Computed values

Mn2CdGa (space group P4/mmm) / SevenNet-l3i5 (machine-learned potential) / shear modulus (VRH average): 32.43 GPa / aggregate Young's modulus Y (VRH): 85.74 GPa / stiffness matrix element C11: 122.6 GPa / stiffness matrix element C12: 48.33 GPa / stiffness matrix element C13: 69.71 GPa / stiffness matrix element C33: 101.8 GPa
rhombohedral C$_5$MoSi$_3$W (space group R3m) / MACE-MPA-0 (machine-learned potential) / shear modulus (VRH average): 92.53 GPa / aggregate Young's modulus Y (VRH): 235.8 GPa / stiffness matrix element C11: 314.7 GPa / stiffness matrix element C12: 91.36 GPa / stiffness matrix element C13: 112.8 GPa / stiffness matrix element C33: 305.1 GPa
trigonal SSe$_4$TeZn$_6$ (space group P3m1) / Stillinger-Weber (force field) / shear modulus (VRH average): 33.23 GPa / aggregate Young's modulus Y (VRH): 87.55 GPa / stiffness matrix element C11: 138.4 GPa / stiffness matrix element C12: 65.21 GPa / stiffness matrix element C13: 50.22 GPa / stiffness matrix element C33: 116.3 GPa
BaCrMoO6 (space group Cm) / MACE-MPA-0 (machine-learned potential) (remark: doubtful: it relaxed to a cell whose proportions differ from the given one's by over 8%) / shear modulus (VRH average): 11.32 GPa / aggregate Young's modulus Y (VRH): 31.53 GPa / Poisson's ratio from the Hill-averaged bulk and shear moduli: 0.393 / v$_L$ (polycrystal): 4.258 km s⁻¹ / S-wave velocity of the polycrystalline material: 1.790 km s⁻¹ / Debye temperature from elastic constants: 222.3 K
tetragonal GeW (space group P4/nmm) / MACE-MPA-0 (machine-learned potential) / shear modulus (VRH average): 116.1 GPa / aggregate Young's modulus Y (VRH): 294.7 GPa / stiffness matrix element C11: 363.3 GPa / stiffness matrix element C12: 182.0 GPa / stiffness matrix element C13: 142.3 GPa / stiffness matrix element C33: 279.9 GPa
FeAgCu2 (space group I-4m2) / MACE-MPA-0 (machine-learned potential) / shear modulus (VRH average): 42.06 GPa / aggregate Young's modulus Y (VRH): 114.0 GPa / stiffness matrix element C11: 156.5 GPa / stiffness matrix element C12: 121.9 GPa / stiffness matrix element C13: 114.8 GPa / stiffness matrix element C33: 162.9 GPa
rhombohedral Fe$_2$NiO$_6$Ti (space group R3) / PET-OMat-S (machine-learned potential) / shear modulus (VRH average): 81.95 GPa / aggregate Young's modulus Y (VRH): 213.8 GPa / stiffness matrix element C11: 309.7 GPa / stiffness matrix element C12: 142.9 GPa / stiffness matrix element C13: 119.0 GPa / stiffness matrix element C33: 268.0 GPa
Ni2PtMn (space group Pmmm) / MACE-MPA-0 (machine-learned potential) / shear modulus (VRH average): 81.12 GPa / aggregate Young's modulus Y (VRH): 211.7 GPa / Γ-point frequency of the computational cell's topmost phonon branch: 230.4 cm⁻¹ / Poisson's ratio from the Hill-averaged bulk and shear moduli: 0.305 / v$_L$ (polycrystal): 4.947 km s⁻¹ / S-wave velocity of the polycrystalline material: 2.621 km s⁻¹